First-principles data

formula  symmetry  system  method  remark  result
ordered Hf0.5Zr0.5O2  Pc  platinum-on-hafnium substitution, net magnetization 1 μB (q = -5), 0 μB (q = -6)  HSE06 hybrid DFT  it has rearranged away from the named sites; one charge is never the lowest (negative U); an unsure charge correction; the host also self-traps holes; such energies were too low in their lab check  photon energy of vertical emission on hole capture at charge -6, if radiative 3.18 eV; vertical hole photoionization energy of the defect in charge state -5 5.25 eV
dissociation of adsorbed BHOC(CH3)(CHC(CH3)(O)) into acac* and BH* on Rh(211)  -  acac: acetylacetonate  harmonic transition-state theory on rev-vdW-DF2  this method missed its lab check on barriers; further bonds break past the saddle  log₁₀(k_−1/s⁻¹), reverse step, per site with θ = 1 for each reacting adsorbate, T = 300 °C 6.8
Si substituting for Hf at the 180° domain wall on (100) in ferroelectric orthorhombic (Pca2_1) Hf0.5Zr0.5O2  -  tetragonal pattern preserved, polar layers aligned, layered cation ordering alternating along c, charge state 0, defect at (0, 0, 0) in the nonpolar parent cell, one defect per 51 Å² of wall area, wall motion with O remaining inside its cation tetrahedron  r²SCAN+rVV10  not checked against measurements; depends on the cell's width  domain-wall motion barrier without the defect, for the same wall area 0.281 eV
amorphous oxide of In and Ga in the atomic ratio 3:1  -  O atom (of a hydroxyl; neighbours In at 2.23 Å (which has 6 O), In at 2.25 Å (6 O), In at 2.36 Å (6 O); H at 0.989 Å; 0.99 Å from the defect) at interstitial H (charge +1; as a hydroxyl; nearest metals In at 2.6 Å, In at 2.7 Å, In at 2.8 Å, In at 2.9 Å and In at 3.0 Å), spectrum broadened by 1 eV, photon energies calibrated using the experimental ZnO peak  LAK with a full core hole on r²SCAN geometries  such values missed their lab check; a learned potential made the glass; includes a lasting rearrangement of the glass  oxygen K-edge XAS onset (0.25 Mb cross-section threshold) 533.16 eV; normalized first moment of the O K-edge XAS spectrum over 528–548 eV 539.34 eV; O K-edge XAS peak position (only peak) 538.9 eV
amorphous InGaZnO_x (In/Ga/Zn molar ratio 1/2/1)  -  H atom (neighbours In at 1.81 Å (which has 4 O); nearest O at 2.55 and 2.66 Å) at an O vacancy holding one H (charge +1; as H on metal; the missing O was bonded to 3 In and 1 Ga; nearest metals In at 1.9 Å, In at 2.5 Å, In at 2.6 Å, Ga at 2.7 Å and Zn at 3.0 Å)  LAK on r²SCAN geometries  such values missed their lab check, which had only other elements; a learned potential made the glass; includes a lasting rearrangement of the glass  ²H QCC (C_Q) 0.056 MHz; η (EFG) 0.12
gas-phase ion-pair formation e⁻ + InCl2(StBu) → InCl2⁻ + StBu⁺ (rearranged) + e⁻  -  -  B2GP-PLYP-D3(BJ)//ωB97X-D3(BJ)  not checked against measurements  thermodynamic threshold (T = 0 K) 5.95 eV
isolated system of one neutral antimony atom and one neutral iodine atom  -  state: lowest found, energy reference: free atoms  scalar-relativistic CCSD(T)  not checked against measurements  V(r = 1.4 Å) 64.09 eV; V(r = 1.5 Å) 43.97 eV; V(r = 1.6 Å) 29.88 eV; V(r = 1.8 Å) 12.80 eV; V(r = 2 Å) 4.303 eV; V(r = 2.2 Å) 0.258 eV
fluorinated α-Al2O3(0001) with 10.2 F/nm²  -  reaction Al* + 3 F* + NH3(g) → Al vacancy + AlF3(NH3)(g) at a top Al atom (originally bonded to 3 F and 3 O), 1.37 nm² supercell with the surface rebuilt  ωB97M-V//r²SCAN+rVV10  not checked against measurements; the starting site has a lower form; the surface has many rebuilt forms, and lower ones may exist  overall reaction energy, normalized per atom removed 2.78 eV
the reaction CH3CHCH2* → CH3CHCH* + H* on Si-terminated tetragonal MoSi2(112)  -  -  rev-vdW-DF2  the surface itself rearranges  C–H distance in the transition state, breaking bond 1.78 angstrom; rigid-slab imaginary frequency at the first-order saddle point, given as a positive number 667 cm⁻¹; q_ads(TS), net Bader charge -1.68 e; ZPE difference between transition state and initial state -0.18 eV
Y-substituted m-phase HfO2 (P21/c) with an Y cation fraction of 18.8% and a compensating O-vacancy fraction of 4.69%  -  zero external stress, random alloy modelled by one Hf26Y6O61 SQS  DFT (PBEsol)  not checked against measurements  mean optical dielectric constant 4.73
Si-O scission by HF with H3O⁺ (aqueous, HSQ cluster model SiH(OH)2-OSiH3)  -  3 additional explicit water molecules, 1 M preassociated etchant, alternative associative pathway, not the lowest path found  r²SCAN-D4/SMD//B3LYP-D4  this method missed its lab check  largest free energy barrier at 25 °C measured from the reactants or any preceding minimum 58.5 kJ mol⁻¹
gas-phase ion-pair formation e⁻ + GeCp(OH) → Ge(OH)⁺ + Cp⁻ + e⁻  -  -  CCSD(T)//ωB97X-D3(BJ)  not checked against measurements  thermodynamic threshold (T = 0 K) 7.90 eV
freestanding (001)-oriented film of TiO2 in the α-PbO2 structure (Pbcn, 6 cation layers thick)  -  pristine surface, indexed using lattice parameters 4.5, 5.5 and 4.9 Å  r²SCAN+rVV10  not checked against measurements  cation Bader charge averaged over cation layer 1 on both sides (layer 1 = outermost) 2.29 e; cation Bader charge averaged over cation layer 2 on both sides (layer 1 = outermost) 2.34 e; cation Bader charge averaged over cation layer 3 on both sides (layer 1 = outermost) 2.35 e
pristine TiN(100)  -  bis(ethylbenzene)molybdenum adsorbed on a full inhibitor layer of acetic acid (bound by AcOH → C2H3O2* + ½ H2; 5.6 per nm²), surface cell area 1.78 nm², p = 10 Pa  transition-state theory on rev-vdW-DF2//r²SCAN+rVV10  not checked against measurements; with estimated vibrations  log10 θ_mol,eq (fractional, non-reactive) at 250 °C -11.5
ruthenium monosilicide (RuSi)  Pm-3m  substitutional Si on the Ru sublattice paired with a single Ru vacancy  RPBE  the same calculation in r2SCAN missed its lab check on diffusion in compounds; may depend on the cell's size  migration barrier 2.36 eV; diffusion activation energy Q, E_f + Em, stoichiometric composition at 300 °C 5.44 eV; Em relative to the lowest metastable minimum on the path 2.16 eV
the gas-phase dissociative electron attachment e⁻ + PH → P + H⁻  -  -  CCSD(T)//ωB97X-D3(BJ)  not checked against measurements  thermodynamic threshold (T = 0 K) 2.26 eV
amorphous InGaZnO_x (In/Ga/Zn molar ratio 3/1/2)  -  Zn atom (bonded to 4 O; 3.83 Å from the defect) at an O vacancy (charge +2; the missing O was bonded to 1 In, 1 Ga and 2 Zn; nearest metals Zn at 2.6 Å, Zn at 2.9 Å, Ga at 3.1 Å, In at 3.1 Å and In at 3.4 Å)  HSE06 on r²SCAN geometries  such values missed their lab check; a learned potential made the glass; includes a lasting rearrangement of the glass  ⁶⁷Zn quadrupole coupling C_Q (eQV_zz/h) -16.2 MHz
charge-compensated Gd/Ti co-doped polar orthorhombic Hf0.5Zr0.5O2 (Pca2_1) with Gd on 12.5% and Ti on 6.25% of cation sites and vacancies on 3.12% of O sites  -  zero external stress, random alloy modelled by one Hf13Zr13Gd4Ti2O62 SQS  r²SCAN+rVV10  not checked against measurements; the polar phase is strongly distorted  mean optical dielectric constant 4.87
dehydrated amorphous SiO2 surface exposing strained silicon atoms and bearing 1.4 free OH groups per square nanometer  -  O atom (bonded to C, and to Si of the surface) of intact adsorbed EtCOOH, θ = 0.69 nm⁻²  r²SCAN+rVV10  one small patch, and a learned potential made the glass; the surface is metastable, as it has a lower form; at best metastable, as a reacted form is lower  O–C bond length 1.28 angstrom; adsorbate–surface O–Si bond length 1.76 angstrom; height h above the top non-H atom of the adsorbate-free slab 0.0 angstrom
low-density a-InGaZnO4 model with ρ = 4.75 g·cm⁻³  -  O atom (bonded to 2 In and 1 Zn at 1.87 to 2.10 Å), quenched structure 7, no defects  HSE06 on r²SCAN geometries  such values missed their lab check; a learned potential made the glass  ¹⁷O quadrupolar coupling constant C_Q 4.95 MHz
SnO2 (P42/mnm) with Cl on 2.08% of the O sites (1.1×10²¹ cm⁻³)  -  periodic array of neutral dopants, at the undoped r2SCAN lattice, site symmetry mm2, no spin-orbit coupling  TASK on r²SCAN geometries  not checked against measurements; another form is close in energy, and other methods may prefer it  number of free electrons per dopant atom 1
gaseous CoCp(CO)  -  name: carbonyl(cyclopentadienyl)cobalt  PBE0-D3(BJ)//ωB97X-D3(BJ)  not checked against measurements  AEA 0.81 eV; VDE (anion) 1.29 eV
alpha-arsenic telluride  -  carbon interstitial  DD-RSH-CAM  a further charge may be stable; a charge may not be stable; a lower state may be missing; this method missed its lab check  most positive thermodynamically stable charge state 4 e
aqueous equilibrium [MnCl3(H2O)2]⁻ ⇌ [MnCl3(OH)]²⁻ + H2O + H⁺  -  -  LC-ωPBE-D3(BJ)/SMD//B3LYP-D4 with no outer waters and a literature proton hydration energy  the same calculation in ωB97M-V/SMD missed its lab check; the method's mean absolute error on like measurements is 4.1 log units  acidity constant pK_a at 25 °C 12.3
bare Cu2O(111)  -  reaction SiMe3(NMe2) → SiMe3* + NMe2* (dissociative adsorption), 1.24 nm² cell  HSE06-D3(BJ)//r²SCAN+rVV10  r2SCAN+rVV10 missed its lab check on barriers; the reference surface relaxed to a lower form  ΔE‡ (from the adsorbed state) 1.05 eV; ETS relative to separated reactants -0.77 eV; reverse activation barrier Ea(rev) 0.66 eV
amorphous HfO2 between TaN(001) electrodes with 4.8 more O per nm²  -  Ta atom (bonded to 2 O at 2.01 to 2.05 Å and 5 N at 2.22 to 2.26 Å; in the electrode's outer plane) in a stack  r²SCAN ΔSCF  atoms' shifts narrowly missed their lab check; one small model of the interface; the stack has a lower, rebuilt form  Ta 4f binding energy relative to gas-phase TaF5 (solid referenced to the Fermi level, gas to the vacuum level) -10.61 eV; shift in Ta 4f binding energy from its average over the electrode's interior tantalum atoms 1.25 eV
polar orthorhombic (Pca21) Hf0.5Zr0.5O2 with Ga on 18.8% of the cation sites and compensating vacancies on 4.69% of the O sites  -  mechanically free, single Hf13Zr13Ga6O61 SQS, monodomain, long axis as 1, polarization as 3, sign of P taken from the fluorite reference  r²SCAN+rVV10  not checked against measurements  piezoelectric tensor component e33 -1.43 C/m2; piezoelectric tensor component e31 -0.82 C/m2; piezoelectric tensor component e32 -0.96 C/m2; piezoelectric tensor component e15 0.01 C/m2; piezoelectric tensor component e24 0.52 C/m2
bare W(110) slab  -  Hf atom (in Cl3Hf; bonded to 3 Cl, and to 4 W of the surface) of the adsorbed product of the step HfCl4 → HfCl3* + Cl*, θ = 0.88 nm⁻²  PBEsol ΔSCF on r²SCAN+rVV10 geometries  not checked against measurements; the product may have lower forms; less sure for a transition metal in a compound  Hf 4f7/2 binding energy shift relative to Hf bonded to 4 Cl in gas-phase HfCl4, with the work function of the adsorbate-free surface added -3.72 eV
gaseous Al(OMe)3  -  -  PBE0-D3(BJ)  -  permanent dipole moment 0.00 D; HOMO energy level -7.93 eV; calculated E_gap (HOMO-LUMO) 7.35 eV; zero-point energy (ZPE) 332.8 kJ mol⁻¹; standard entropy S° at 298 K 425 J/(mol K); strongest infrared absorption peak, harmonic wavenumber 1231 cm⁻¹
bilayer of a-Al2O3 on top of a-InGa3Zn2O8  -  O atom (bonded to 1 H at 0.98 Å, 1 Ga at 1.99 Å, 1 Zn at 2.17 Å and 1 In at 2.44 Å; bonded to the added H; 4.0 Å into the amorphous InGa3Zn2O8 from the interface) at Hf on Ga's site with added H (charge +2; 2.5 Å into the amorphous InGa3Zn2O8 from the interface) in a stack  HSE06 ΔSCF  atoms' shifts narrowly missed their lab check; one small model of the interface; includes a wider rearrangement of the stack  O 1s chemical shift relative to the same atom in the absence of the defect 2.27 eV
gaseous Ga(C8H14NO)Cl2 (C8H14NO has SMILES CC([O-])=CC(C)=NC(C)C)  -  from the crystal with space group P21/c, 4 formula units per primitive cell  rev-vdW-DF2  -  total dipole moment 6.98 D; ⟨Ga–Cl⟩ 2.165 angstrom; ⟨Ga–O⟩ 1.888 angstrom; ⟨Ga–N⟩ 1.954 angstrom
elementary step CHCHCH* + * → C2H2* + CH* on Si-terminated CoSi2(111)  -  -  optB88-vdW//rev-vdW-DF2  not checked against measurements  reaction energy E_rxn, non-interacting separate adsorbates 0.77 eV